Calculated properties

Calculations on an O atom (bonded to 2 In and 1 Ga at 1.89 to 2.19 Å) in a-InGaZnO4 cooled at a rate of 270 × 10¹² K/s (quenched sample no. 4, free of defects) with r2SCAN with semicore states (remark: such values missed their lab check; a learned potential made the glass) yield a ¹⁷O quadrupolar coupling constant C_Q of 4.85 MHz.